Computed values

wurtzite ZnO in P63mc, Al on Zn's site next to Cu on Zn's site, charge 0, C1 symmetry by r²SCAN (remark: the structure may be metastable in r2SCAN) -> mean distance from Al to 4 O neighbours (for the defect's Al) 1.786 Å, net spin moment 0 μB
hexagonal lanthanum oxide, V(O)–Al(La) pair, charge +2, at a 6-fold site of O, 4-fold site of O and a 4-fold site of O, C1 symmetry by PBEsol at r2SCAN's lattice -> mean distance from Al to 4 O neighbours (for the defect's Al) 1.828 Å